{"formula": "Cs4InBr5", "sg": "I4", "xc": "r2SCAN+rVV10", "bulk modulus B [GPa]": 12}